First-principles data

fcc Ar, pressurized to 4 GPa by HSE06+D3 -> atomic volume 27.2 Å3/atom
1T-TiSe₂, uniaxial strain ε = -1.5% along [1-100] by LDA -> density of states within about 0.2 eV of the Fermi energy 0.335 states/eV per atom, average band velocity magnitude at E_F 3.757 10⁵ m/s
Au₅Al₂ (C2/c, monoclinic), constrained to the Cd₅Al₂ lattice by MGGAC -> calculated band-gap energy 0.00 eV [experiment: unstrained Au5Al2 (orthorhombic): band gap 0 eV (metallic, no gap)]
C8H8OSe2 (P-1) by rVV10 -> heat of formation -0.14 eV/atom
ordered In₀.₆₂₅Ga₀.₃₇₅Se (P3m1, trigonal) by MACE-MPA-0+D3(BJ) (machine-learned potential) -> single-crystal elastic constant C44 9.53 GPa, Poisson's ratio (Hill) 0.277
PtPd2Au (P4/mmm), +1% biaxial strain in the (001) plane by r2SCAN -> atomic volume 15.7 Å3/atom
Ir₃Fe₃Cu₂ (Cmmm, orthorhombic), -3.6% isotropic strain within the (001) plane by HSE06 (remark: doubtful) -> atomic volume 12.7 Å3/atom
Fe₅PtCoNi₃ (P4mm, tetragonal), -0.8% isotropic strain within the (001) plane by PBEsol -> density of states within about 0.2 eV of the Fermi energy 0.837 states/eV per atom, spin polarization around the Fermi energy -43.90 %, maximum atom-resolved spin moment 2.657 μ_B, E_strained − E_unstrained 1.141 meV atom⁻¹, direction-averaged in-plane stress σ_ip (positive for tension) -2.174 GPa